* HfO2(-111) (monoclinic, fluorinated, 18.3 F/nm²), one impact of a neutral 50 eV Ne atom, normal incidence, aim point 0.1 Å from the highest-lying Hf, line–atom distances 0.54 Å (F, 1.8 Å above top) and 0.10 Å (Hf, at top), 0 K slab, depth = distance below the highest host atom, negative when above: r2SCAN molecular dynamics (remark: one trajectory, not a mean) increase in potential energy at t = 0.6 fs 0.01 eV, increase in potential energy at t = 3.6 fs 0.23 eV, increase in potential energy at t = 6.6 fs 3.77 eV, increase in potential energy at t = 10 fs 19.84 eV, increase in potential energy at t = 15.1 fs 5.19 eV, increase in potential energy at t = 20.7 fs 12.50 eV
* the reaction SiH3CH3* → CH3* + SiH3* on Si-terminated CoSi2(111) precovered with 5.4 Co per nm², 1.12 nm² cell: harmonic transition-state theory on rev-vdW-DF2 (remark: this method missed its lab check on clean surfaces' barriers; only an estimate, as no saddle converged) log10 of the reactive sticking coefficient at 300 °C 0.0